| formula | space group | case | theory | remark | result |
|---|---|---|---|---|---|
| Na$_{2}$Li$_{2}$ZrSO$_{3}$ | Cm | - | HSE06 | doubtful: the cell and its end members may not have kept one structure | enthalpy of mixing ΔH$_{mix}$ from the C2/m end members Na$_{2}$Li$_{2}$ZrO$_{4}$ and Na$_{2}$Li$_{2}$ZrS$_{4}$ 30.72 meV/atom |
| U$_{2}$Ni$_{2}$In | P4/mbm | (100) surface, film thickness 3.7 Å | r2SCAN | - | electronic density of states near the Fermi level (within about 0.2 eV) 1.025 states/eV per atom; spin polarization near E$_{F}$ 47.78 %; maximum spin magnetic moment on a single atom 2.405 μ_B |
| TiTaNb | I4mm | (100) surface, 4.9 Å film | PBEsol | - | electronic density of states near the Fermi level (within about 0.2 eV) 1.142 states/eV per atom |
| Fe$_{5}$Co$_{4}$Ge | C2/m | (100) surface, film thickness 23.0 Å | PET-OMat-S (machine-learned potential) | - | surface energy per unit area 2.74 J/m² |